Simulation summary

Formula  System  Functional  Remark  Result
dissociation step *CH3CO → *CH3 + *CO on the (0001) facet of Ru  -  optB88-vdW//rev-vdW-DF2  not checked against measurements  reaction energy (each species adsorbed separately) -0.60 eV
the reaction CH3N(CH3)CH2CHN(CH2)CH3* → CH3N(CH3)CH2CHN(CH2)CH2* + H* on Si-terminated NiSi2(111)  -  r²SCAN+rVV10//rev-vdW-DF2  not checked against measurements  reaction energy (each species adsorbed separately) -0.45 eV
dissociation step *CC(O)CHCO → *CHC(C)O + *CO on the (111) facet of Mo  -  r²SCAN+rVV10//rev-vdW-DF2  not checked against measurements  reaction energy (each species adsorbed separately) -0.16 eV
*SiBrCl3 → *SiBrCl2 + *Cl on Mo3Si(110) (Si-terminated)  -  rev-vdW-DF2  not checked against measurements; an adsorbed state has a lower form, perhaps behind a barrier  reaction energy (each species adsorbed separately) -1.30 eV
methylated amorphous SiO2 (a model of SiOCH), with 2.8 Si-CH3 and 1.4 OH per nm²  reaction Hthd → thd* + H* (by O-H scission, opening one of the surface's Si-O bonds; Hthd = 2,2,6,6-tetramethyl-3,5-heptanedione (enol)), 1.45 nm² cell  ωB97M-V//r²SCAN+rVV10  not checked against measurements; one patch of a glass that a learned potential made; the slab may have a lower form  reaction energy (from the separated reactants to the adsorbed products) -0.31 eV
β-Si3N4(0001) surface terminated with 6.0 OH nm⁻² and 6.0 NH nm⁻²  reaction Ru(chd)(CO)3 → Ru(chd)(CO)2* + CO (Ru(chd)(CO)3 = tricarbonyl(1,3-cyclohexadiene)ruthenium), 1.50 nm² supercell  r²SCAN+rVV10  not checked against measurements; the slab has a lower form  reaction energy (from the separated reactants to the adsorbed products) 0.71 eV; reaction energy (from the separated reactants to the separated products) 0.88 eV; desorption energy of the gaseous product 0.16 eV
pristine (100) surface of TiN  reaction Ru(tmm)(CO)3 → Ru(tmm)(CO)2* + CO* (Ru(tmm)(CO)3 = tricarbonyl(trimethylenemethane)ruthenium) at a full inhibitor layer of 1-hexyne (bound by BuCCH → C6H9* + ½ H2; 5.6 per nm²), less one molecule per cell,, 1.78 nm² supercell  r²SCAN+rVV10  not checked against measurements  reaction energy (from the separated reactants to the adsorbed products) -0.14 eV
conversion of adsorbed OCHNCHO and adsorbed oxygen into adsorbed OCHNCO and adsorbed OH on Cu(111)  -  optB88-vdW//rev-vdW-DF2  not checked against measurements  reaction energy (each species adsorbed separately) 0.43 eV
(CH3)2NNH2* dissociation to CH3N(CH2)NH2* + H* at the (111) surface of iridium  -  optB88-vdW//rev-vdW-DF2  not checked against measurements  reaction energy (each species adsorbed separately) -0.35 eV
scission of surface-bound CH3N(C)CH3 into surface-bound N(CH3)2 and a carbon adatom on the Al/Rh termination of RhAl(110)  -  rev-vdW-DF2  not checked against measurements  reaction energy (each species adsorbed separately) 1.42 eV
conversion of adsorbed CH2C(O)O and adsorbed oxygen into adsorbed CHC(O)O and adsorbed OH on Rh(111)  -  rev-vdW-DF2  not checked against measurements  reaction energy (each species adsorbed separately) 0.55 eV